| Crystal | Method | Remark | ρ [g/cm^3] |
|---|---|---|---|
| amorphous indium zinc aluminum oxide (Zn/(In+Zn+Al) = 0.17, Al/(In+Zn+Al) = 0.11) | r2SCAN+rVV10 | a learned potential made the glass | 6.35 |